Task: estimate the PBEsol on HSE06 geometries result for a Rh interstitial in GaN (charge +2, spin 1/2, about Cs symmetry, nucleus: Ga with 4 N at 1.93 to 2.01 Å, 4.14 Å from the atom with the most spin, mean of 2 alike) (remark: the isotropic part lacks core polarization).
Answer: isotropic hf interaction constant a of ⁶⁹Ga 32.0 MHz and anisotropic part (A∥ − a_iso)/2 of the ⁶⁹Ga hyperfine interaction 2.17 MHz